Simulation summary

## α-cristobalite SiO2(101) with a single-silanol surface concentration of 4.9 × 10¹⁴ cm⁻², reaction O-SiH(NMe2)2* + Me2NNH2 → O-SiH(NMe2)(NHNMe2)* + HNMe2 (co-reactant's ligand exchange; following O-H* + SiH(NMe2)3 → O-SiH(NMe2)2* + HNMe2; the grafted Si is bonded to one O of the surface), 1.63 nm² surface cell
r2SCAN+rVV10 results
remark: this method missed its lab check on barriers; a higher saddle may lie on the way
transition-state energy above the adsorbed reactants: 1.24 eV
ΔE‡ relative to separated reactants: 0.17 eV
reverse energy barrier from the product state before desorption: 0.92 eV

## clean Ge(100)-p(2×2) with buckled dimers, reaction SiH3* → SiH2* + H* (further dissociation; following SiH3(NiPr2) → SiH3* + NiPr2*; the grafted Si is bonded to one Ge of the surface), surface cell area 1.28 nm²
RPBE//r2SCAN+rVV10 results
remark: not checked against measurements; a lower path may exist; a spin crossing wasn't calculated; a structure isn't fully relaxed; its electronic state is in doubt
Ea: 1.36 eV